## AlB₃P₂As₂ [Cmm2, No. 35], using the AlB₃P₂Sb₂ cell parameters
HSE results
computed E_gap: 1.36 eV

## MgZrN₂ [R-3m, No. 166], P = 15 GPa
HSE results
computed E_gap: 1.86 eV

## Sr₂Co₃O₅ [Immm, No. 71]
mBEEF results
computed E_gap: 0.00 eV

## BaPtAl2 [R3m]
BEEF-vdW results
computed E_gap: 0.00 eV